When Si: silicon with 1 B and 1 F added, and 3 Si removed, in charge state −1, structure 2e35a1 is calculated with r2SCAN, the energy from the start is -0.17 eV.